crystal & symmetry & system & functional & remark & result \\
\hline
HfCuZn & P-62m & - & DFT-HSE06 & - & calculated Eg 0.00 eV \\
TaNb4Mo5 & P4/mmm & (110) surface, 9.0 Å film & DFT-r2SCAN & - & workfunction 4.51 eV \\
La3Pt3Ni & Imm2 & (100) surface, 6.0 Å film & DFT-HSE06 & - & calculated Eg 0.00 eV \\
Mg15PdC8 & F-43m & - & DFT-HSE06 & - & calculated largest energy gap near the Fermi level 0.982 eV; calculated HOMO-LUMO energy gap ΔEHL 0.000 eV \\
FeTeO3F & P2_1/c & (001) surface plane, 6.2 Å slab & DFT-HSE06 & not the ground state & maximum atom-resolved spin moment 3.980 Bohr magnetons \\
Nb4Mo & I4/m & (100) surface plane, 10.9 Å slab & TASK & - & workfunction 3.45 eV \\
Fe3Co2Pd & P4/mmm & - & rMS-RPBEl & - & electronic density of states near the Fermi level (within about 0.2 eV) 0.578 states/eV per atom; spin polarization around the Fermi energy -55.35 %; maximum atom-resolved spin moment 3.006 Bohr magnetons \\
CrNi2 & I4/mmm & (001) surface plane, 5.3 Å slab & DFT-HSE06 & - & calculated Eg 0.00 eV \\
Hf2TaZr3GaBi2 & Amm2 & - & DFT-HSE06 & - & electronic density of states near the Fermi level (within about 0.4 eV) 0.418 states/eV per atom \\
Ca3Hf2SnN6 & C2/m & - & DFT-PBEsol & - & harmonic average of the effective mass of holes over crystal directions 0.432 m_e; G_VRH 118.1 GPa; E_Hill 287.7 GPa; highest zone-center phonon frequency of the computed cell 613.4 1/cm; mixing enthalpy with respect to R-3m CaHfN2 and R-3m CaSnN2 46.47 meV/atom; ν_VRH 0.218 \\
CuAl4 & R-3m & (10-11) surface plane, 7.3 Å slab & HISS & doubtful & electronic density of states near the Fermi level (within about 0.2 eV) 0.319 states/eV per atom \\
Ti2MoCu & Fm-3m & (110) surface plane, 6.5 Å slab & DFT-PBEsol & - & electronic density of states near the Fermi level (within about 0.2 eV) 1.068 states/eV per atom \\
TaMo3 & P4/nmm & - & r2SCAN+SOC & - & calculated Eg 0.00 eV \\
GaAlNP & P3m1 & - & DFT-PBEsol & - & calculated HOMO-LUMO energy gap ΔEHL 0.000 eV \\
MgInVCl6 & P312 & (11-20) surface plane, 9.5 Å slab & DFT-HSE06 & - & maximum atom-resolved spin moment 1.843 Bohr magnetons \\
Fe3Pt4Ni2 & C2/m & (100) surface, 3.9 Å film & MACE-MPA-0 (machine-learned potential) & - & γ_surf 2.10 J/m² \\
Ti2Ta2C3 & C2/m & (001) surface plane, 10.4 Å slab & DFT-PBEsol & - & calculated Eg 0.00 eV \\
Ga2BAs2Sb & Imm2 & - & SevenNet-0+D3(BJ) (machine-learned potential) & - & B0 77 GPa \\
Mg2Y6C & C2/m & (110) surface, 11.4 Å film & DFT-PBEsol & - & calculated Eg 0.00 eV \\
RbK3Na2As2 & P3m1 & point defect H_i^{0}, 32 atoms/cell & DFT-HSE06 & - & calculated largest energy gap near the Fermi level 0.812 eV; calculated HOMO-LUMO energy gap ΔEHL 0.000 eV; maximum atom-resolved spin moment 0.139 Bohr magnetons \\
Fe2P2O7 & P2_1/c & (010) surface plane, 4.9 Å slab & GAM & - & maximum atom-resolved spin moment 3.607 Bohr magnetons \\
RbLi2YCl6 & R-3 & point defect V_Li^{0}, 40 atoms/cell & DFT-PBEsol & - & net magnetic moment of the simulation cell (spin only) 1 Bohr magnetons; maximum atom-resolved spin moment 0.085 Bohr magnetons \\
Cu5Sb & C2/m & (010) surface plane, 3.7 Å slab & SevenNet-0 (machine-learned potential) & - & γ_surf 1.03 J/m² \\
Hf6CuAs2 & P-62m & (10-10) surface plane, 19.0 Å slab & v2-sregTM & - & electronic density of states near the Fermi level (within about 0.2 eV) 0.810 states/eV per atom \\
Sn7Ge2Si5 & Imm2 & Al substituting for Sn (site 6 of 7), 1 in 14 & SevenNet-l3i5 (machine-learned potential) & - & substitution energy -0.08 eV \\
Cs2NaTiF6 & Fm-3m & - & PBEsol+DMFT & - & maximum long-time d-shell magnetic moment in the paramagnetic phase 0.976 Bohr magnetons; largest equal-time local magnetic moment of any d shell 1.209 Bohr magnetons \\
Y6Ge2BiTe3 & C2/m & point defect V_Y^{0} (next to 3 Ge and 3 Te), 36-atom supercell, referenced to the pure elements & DFT-HSE06 & doubtful: it includes the strain energy of another functional's geometry & defect formation energy 4.22 eV \\
Ni3Sn2Sb2 & Cm & (010) surface plane, 10.1 Å slab & MACE-MPA-0 (machine-learned potential) & - & γ_surf 0.83 J/m² \\
Hf3ZrTi4As4 & Amm2 & - & DFT (LDA) & doubtful: it includes the strain energy of another functional's geometry & mixing enthalpy with respect to I4/mmm ZrTiAs and I4/mmm HfTiAs 0.810 meV/atom \\
SrZn3 & R-3m & - & DFT (LDA) & doubtful: it includes the strain energy of another functional's geometry & enthalpy of formation -0.19 eV per atom \\
ε-FeSi & P2_13 & point defect Rh_Fe, on 1 of 32 sublattice sites & SevenNet-l3i5+D3(BJ) (machine-learned potential) & - & substitution energy -0.14 eV \\
BaCa2P2 & P-3m1 & (10-11) surface plane, 3.6 Å slab & HISS & - & electron affinity χ 1.66 eV \\